IrO₄Pd (Cmmm) (+0.75% biaxial strain parallel to (001)) was studied in MS2, where its density of states within about 0.2 eV of the Fermi level equals 0.337 states/eV per atom, its spin polarisation near the Fermi level equals -5.80 % and its largest spin moment on one atom equals 0.593 μB. Within r2SCAN-L, Hg₃SSe₂ (P3m1) is found to have a volume of 29 Å³/atom. Within DFT-r2SCAN, ordered BeSnP₁.₅As₀.₅ (C2) (-2.4% biaxial strain parallel to (001)) is found to have a lowest optical phonon at the zone centre (negative if imaginary) of 97.23 cm⁻¹. Within HISS+SOC, CsK2BiF6 (R3) is found to have a volume of 22 Å³/atom.